{"compound": "cubic Y2O3", "space_group": "Ia-3", "system": "Cu on Y's site, charge +1, spin 1/2, on the Y site with 6 O at a mean 2.28 Å, about C1 symmetry", "method": "DD-PBE0 on HSE06 geometries", "combined contribution of all copper atoms to the net spin magnetisation [electrons]": 0.00, "combined contribution of all oxygen atoms to the net spin magnetisation [electrons]": 1.03, "combined contribution of all yttrium atoms to the net spin magnetisation [electrons]": -0.02}
{"compound": "SiH2I adsorbed on Si-terminated TaSi2(10-12) precovered with 7.9 CH3 per nm²", "system": "1.53 nm² cell", "method": "RPBE//rev-vdW-DF2", "remark": "the same calculation in rev-vdW-DF2 missed its lab check on clean surfaces; the surface itself rearranges; the layer rearranges into a higher form than its reference, and a lower one may exist; an adsorbed state may be short-lived; the layer has a lower arrangement that the search missed", "formation energy referenced to gas-phase SiH4, HI and H2 [eV]": 0.17, "E_ads − E_ads(clean surface), positive if weaker [eV]": 1.15}
{"compound": "a-In–Ga–Zn–O with cation ratio In:Ga:Zn = 1:2:1", "system": "12 O atoms (those within 4 Å of the defect) at an O vacancy holding one H (charge +1; as H on metal; the missing O was bonded to 1 In and 2 Ga; nearest metals Ga at 1.7 Å, In at 2.7 Å, Ga at 2.9 Å, Ga at 3.0 Å and Zn at 3.1 Å)", "method": "r²SCAN", "remark": "not checked against measurements; a learned potential made the glass; without the cell's charged background, about 0.2 eV higher per unit of positive charge", "initial-state contribution to the mean oxygen 1s binding-energy shift from the same atoms in the absence of the defect [eV]": 0.06}
{"compound": "hydrogen loss from adsorbed Si2H6 (Si2H6* → SiH3SiH2* + H*) on the Si-terminated C54-TiSi2(111) slab carrying 1.7 preadsorbed C6H6/nm²", "system": "in-plane cell area 1.82 nm²", "method": "harmonic transition-state theory on optB88-vdW//rev-vdW-DF2", "remark": "the same calculation in rev-vdW-DF2 missed its lab check on clean surfaces' barriers", "log₁₀(k_−1/s⁻¹), reverse step, per site with θ = 1 for each reacting adsorbate, T = 300 °C": 9.9, "log10 of the reactive sticking probability at 300 °C, assuming no blocking by the layer": 0.0}
{"compound": "isolated slab with 6 metal-atom layers built from bulk P42/nmc Hf0.5Zr0.5O2 in the (001) orientation", "system": "indexed with a = 3.6 Å, b = 3.6 Å, c = 5.2 Å, alternating Hf/Zr layers, coverage of 2 NH3 per 26 Å² surface cell on each side", "method": "HSE06 on r2SCAN+rVV10 geometries", "remark": "not checked against measurements; the bare film is only metastable; it may have no barrier to the lower form; sensitive to the arrangement of H; only metastable", "ionization potential change ΔI compared with the bare slab (bulk valence band top to vacuum level, both faces averaged) [eV]": -3.62}
{"compound": "scandium trialuminide", "space_group": "No. 221", "system": "Ru substituting for Sc at the (111) coherent twin boundary, mirror-related twin domains, vs. its bulk position", "method": "r2SCAN (VASP)", "remark": "not checked against measurements; the reference site may not be converged; a lower structure may be missing", "relative energy of the site adjacent to 12 aluminum atoms at a distance of 0.0 Å from the middle of the fault [eV]": -0.068, "relative energy of the site adjacent to 12 aluminum atoms at a distance of 2.3 Å from the middle of the fault [eV]": -0.246, "relative energy of the site adjacent to 12 aluminum atoms at a distance of 4.7 Å from the middle of the fault [eV]": 0.036}
{"compound": "Si–O bond breaking in SiF3-OAl(OH)2(H2O) (a cluster representing aluminum silicate) via H3O⁺-assisted hydrolysis in water", "system": "explicit solvation by 3 further H2O, 1 mol dm⁻³ etchant, by an associative mechanism", "method": "LC-ωPBE-D3(BJ)/SMD//B3LYP-D4", "remark": "this method missed its lab check; the metal has fewer neighbors than in many solids, so may react far more easily than its film; the metal may hold too few waters; forms with a further bridge, which can be much lower, were left out", "ΔG‡ at 25 °C (maximum rise in G from the reactants or any prior minimum) [kJ mol⁻¹]": 43.6, "log10(k_Eyring/s⁻¹) per bond at 25 °C with 1 mol/L etchant": 5.2}
{"compound": "N2H4* → 2 NH2* step on Mo(110) bearing an adlayer of 1.8 CH2CHCHCH2/nm²", "system": "in-plane cell area 1.12 nm²", "method": "r2SCAN+rVV10//rev-vdW-DF2", "remark": "the same calculation in rev-vdW-DF2 missed its lab check on clean surfaces' barriers; the layer has a lower arrangement that the search missed; any barrier to entering the layer is left out", "apparent activation energy relative to the gas-phase reactant [eV]": -1.15}
{"compound": "boron nitride", "space_group": "No. 216", "system": "V_N–Si_B, charge +1, spin 1/2, about Cs symmetry, nucleus: N with 4 B at 1.52 to 1.56 Å, 1.52 Å from the atom with the most spin, mean of 2 alike", "method": "DD-PBE0 on HSE06 geometries", "a_iso(¹⁴N) [MHz]": 9.86, "¹⁴N anisotropic hyperfine constant b (A∥ = a + 2b) [MHz]": 2.25, "¹⁴N quadrupole coupling constant e²qQ/h [MHz]": 0.17, "Voronoi atomic spin population ρ [electrons]": 0.038}
{"compound": "single interstitial Ni atom in a-Si2N2O", "system": "Fermi level at the middle of the band gap", "method": "r²SCAN", "remark": "not checked against measurements; a learned potential made the glass", "q of the most stable charge state [e]": 0.00}
{"compound": "AlCl3(ads) on θ-CuAl2(001) (Al-term., 6.8 I/nm² preadsorbed)", "system": "in-plane cell area 1.46 nm²", "method": "rev-vdW-DF2", "remark": "the surface itself rearranges", "max. Al-Cl bond length (adsorbate) [Å]": 2.13}
{"compound": "carbon", "space_group": "No. 227", "system": "point defect Ru_C, neutral charge state", "method": "HSE06 (partly with r2SCAN force constants) + T-matrix", "remark": "not checked against measurements; from a small supercell, whose images affect the defect strongly", "ν_res, lowest resonant scattering frequency of phonons, sharp or broad, from phase shifts [THz]": 6.3}
{"compound": "substitutional silicon on an tungsten site in a-W39Si23N38", "system": "avg. over sites", "method": "r²SCAN", "remark": "a learned potential made the glass", "QB(Si) [e]": 0.83, "atomic volume of Si from Bader analysis [Å3]": 11.8, "magnetic moment on Si [μ_B]": 0, "nearest-neighbour distance from Si [Å]": 1.81}
{"compound": "aqueous cleavage of the Si-C bond of SiH-CH2 at a corner of the cage Si4(CH2)6, whose other corners bear H (a cluster model of SiC) by acid hydrolysis with H3O⁺", "system": "dissociative route in 1 M etchant with 3 extra explicit solvent waters", "method": "ωB97M-V/SMD//B3LYP-D4", "remark": "this method missed its lab check; probably too high, as the hydronium must stay beside the bond", "ΔG‡ at 25 °C (maximum rise in G from the reactants or any prior minimum) [kJ mol⁻¹]": 169.0, "log10(k_Eyring/s⁻¹) per bond at 25 °C with 1 mol/L etchant": -16.8, "log k2 (Eyring, per bond, k2 in M⁻¹ s⁻¹, 25 °C, infinite dilution)": -16.8}
{"compound": "alpha-quartz SiO2", "space_group": "P3221", "system": "Al on Si's site next to Ge on Si's site, net spin 1 μB at charge 0 and 0 μB at charge -1", "method": "HSE06 + one-dimensional multiphonon theory", "remark": "from an extrapolated curve; near or past the s-wave limit, so it only shows fast capture; depends on where the coupling is taken; such values missed their lab check badly, and real capture can be far faster", "direct non-radiative multiphonon capture cross-section for holes at 300 K, defect initially in charge state -1 [cm²]": 5.6e-13, "direct non-radiative multiphonon capture cross-section for holes at 150 K, defect initially in charge state -1 [cm²]": 9.9e-13, "direct non-radiative multiphonon capture cross-section for holes at 450 K, defect initially in charge state -1 [cm²]": 4.5e-13, "nonradiative hole capture coefficient at 300 K, direct multiphonon emission, for a centre initially in charge state -1 [cm³/s]": 3.2e-06, "thermal activation energy of σp near 300 K, hole capture by the defect in charge state -1 [eV]": -0.02}
{"compound": "thermal ALD of W on W(110) from WBr5, then CH3OH", "system": "doses: 10 Pa for 2 s then 100 Pa for 10 s, with 5 s purges", "method": "a mean-field microkinetic model on optB88-vdW//rev-vdW-DF2 (worse than guessing on published processes)", "remark": "this model missed its lab check; saturation is unsure, as dense layers rebuild the surface; no growth of W; that may be false, as this functional puts deposition too far uphill", "net number of W atoms deposited per unit area per cycle at 100 °C [atoms/nm²]": 0.00}
{"compound": "a-In–Ga–Zn–O with cation ratio In:Ga:Zn = 3:2:1", "system": "O atom (bonded to 1 In and 2 Ga at 1.86 to 2.15 Å), no defects, quench #8", "method": "HSE06 on r2SCAN geometries", "remark": "such values missed their lab check; a learned potential made the glass", "¹⁷O quadrupolar coupling constant C_Q [MHz]": 6.24}
{"compound": "fluorinated monoclinic HfO2(-111), with 18.3 F per nm², after adding 6.1 HF per nm²", "system": "one impact of a neutral 50 eV Ar atom, incident along the normal, on a line that passes 1.12 Å from H 2.2 Å below the top and 0.58 Å from O 2.9 Å below the top, slab at 0 K, depths below the host's highest atom, negative above it", "method": "r2SCAN molecular dynamics", "remark": "one trajectory, not a mean", "projectile depth at 0.8 fs [Å]": -3.50, "projectile depth at 5 fs [Å]": -2.85, "projectile depth at 9.2 fs [Å]": -2.20, "projectile depth at 13.4 fs [Å]": -1.55, "projectile depth at 17.6 fs [Å]": -0.90, "projectile depth at 21.8 fs [Å]": -0.25}
{"compound": "initially bare 4H-SiC(11-20), after adsorbing 7.5 I per nm²", "system": "removal of one surface atom as SiI(g), 1.07 nm² cell", "method": "HSE06//r2SCAN+rVV10", "remark": "not checked against measurements; an upper bound", "lowest removal energy found among the sites, with any ligands supplied by the surface [eV]": 7.19}
{"compound": "fluorinated bixbyite In2O3(111), with 3.4 bridging F per nm²", "system": "F atom (in F5Mo; bonded to Mo, and to In of the surface; F-Mo 1.95 Å, F-surface In 2.23 Å) of reacted MoF6 (split into F5MoO (with O from the slab, on In) and F (on In)), coverage 0.56 per nm²", "method": "r2SCAN ΔSCF on r2SCAN+rVV10 geometries", "remark": "its lab check passed, but had no case like this; other products may be lower", "BE(F 1s) relative to E_vac of the surface prior to adsorption (single-line experimental calibration) [eV]": 691.30}
{"compound": "a-In–Ga–Zn–O with cation ratio In:Ga:Zn = 3:1:1", "system": "O atom (bonded to 2 In and 2 Zn; 1.64 Å from the defect) at an O vacancy holding two H (charge +2; as one H on metal and a hydroxyl; the missing O was bonded to 3 In and 1 Zn; nearest metals In at 2.1 Å, In at 2.2 Å, Zn at 2.7 Å, In at 2.7 Å and Zn at 2.9 Å)", "method": "r²SCAN", "remark": "not checked against measurements; a learned potential made the glass; without the cell's charged background, about 0.2 eV higher per unit of positive charge; with the core hole its sign may differ", "O 1s binding energy shift without final-state effects, relative to the O average in the defect-free film [eV]": 0.31, "initial-state chemical shift of the O 1s XPS binding energy from the same atom's defect-free value [eV]": 0.39}
{"compound": "a-In–Ga–Zn–O with cation ratio In:Ga:Zn = 1:4:1", "system": "O atom (bonded to 3 Ga; 2.89 Å from the defect) at an O vacancy with one H 2.6 Å away (charge -1; as H on metal; the missing O was bonded to 1 In and 2 Ga; the metals nearest to the vacant site are Ga at 1.4 Å, In at 1.9 Å, Ga at 2.1 Å, Zn at 3.1 Å and Ga at 3.4 Å)", "method": "HSE06 on r2SCAN geometries", "remark": "such values missed their lab check; a learned potential made the glass; metals trap two of the electrons, and in HSE06 such forms are almost never as stable as charge +1", "¹⁷O quadrupolar coupling constant C_Q [MHz]": 5.81}
{"compound": "reaction Rh(C2H4)2(acac)* → Rh(CH3C(O)CHC(CH2)O)(C2H4)2* + H* on Rh(211) precovered with 7.3 CO per nm²", "system": "1.78 nm² cell, acac: acetylacetonate", "method": "optB88-vdW//rev-vdW-DF2", "remark": "the same calculation in rev-vdW-DF2 missed its lab check on clean surfaces' barriers", "energy barrier for the surface reaction from the adsorbed initial state [eV]": 0.81, "apparent activation energy relative to the gas-phase reactant [eV]": -1.03}
{"compound": "GaAl3P4", "space_group": "P-43m", "system": "Bi on Ga's site, an ordered alloy", "method": "DD-RSH-CAM", "maximum stable charge state [e]": 2, "lowest stable charge state [e]": 0.00}